First-principles data

1. a-In–Ga–Zn–O with cation ratio In:Ga:Zn = 1:4:1, Ga atom (bonded to 4 O; 3.72 Å from the defect) at an O vacancy holding one H (charge +1; as H on metal; the missing O was bonded to 1 In, 1 Ga and 1 Zn; nearest metals Ga at 1.9 Å, In at 2.2 Å, Zn at 2.2 Å, Ga at 3.4 Å and Ga at 3.6 Å): LAK on r²SCAN geometries (remark: such values missed their lab check; a learned potential made the glass) C_Q(⁷¹Ga) 12.2 MHz
2. amorphous In-Ga-Zn oxide (In:Ga:Zn = 4:2:3), Ga atom (bonded to 5 O; 3.75 Å from the defect) at an O vacancy with one H 3.5 Å away (charge -1; as H on metal; the missing O was bonded to 3 In and 1 Zn; the metals nearest to the vacant site are In at 1.9 Å, In at 2.2 Å, In at 2.2 Å, In at 2.4 Å and Zn at 2.9 Å): HSE06 on r²SCAN geometries (remark: such values missed their lab check; a learned potential made the glass; it may ionize in a larger cell; metals trap two of the electrons, and in HSE06 such forms are almost never as stable as charge +1) C_Q(⁷¹Ga) 22.7 MHz